Task: estimate the r²SCAN+rVV10 result for the reaction SiCl4(g) → SiCl3* + Cl* (dissociative adsorption) at two neighbouring top atoms (bare C and bare C) on otherwise H-covered 4H-SiC(000-1) (0.98 nm² cell).
Answer: length of the new Si-C bond in the product 1.87 Å and length of the new Cl-C bond in the product 1.83 Å